Calculated properties

reaction Sc(MeCp)3* → Sc(MeCp)2* + (MeCp)* on Al/Sc-terminated Al3Sc(111) precovered with 15.3 Al per nm², surface cell area 2.03 nm² | harmonic transition-state theory on rev-vdW-DF2 (remark: this method missed its lab check on clean surfaces' barriers; the surface itself rearranges; the barrier may be too high, as the path starts above the reactants' lowest state; only an estimate, as no saddle converged; may be too fast, as any rise to the separated fragments isn't counted) | log10 of the forward rate constant in s⁻¹ (200 °C) 1.0 | log10 of the forward rate constant in s⁻¹ (300 °C) 3.1 | log10 of the forward rate constant in s⁻¹ (400 °C) 4.6
W adatom on pseudomorphic 2 ML Rh/Ir(111) | DFT (PBEsol) (remark: the added element's arrangement is assumed) | distance to the nearest Rh atom (at its lowest site) 2.28 Å | height above the clean surface's outermost atom (at its lowest site) 1.61 Å | Bader charge (at its lowest site) 0.75 e | magnitude of its Hirshfeld spin moment (at its lowest site) 0.00 μB | energy in the hcp hollow less that in the fcc hollow -0.174 eV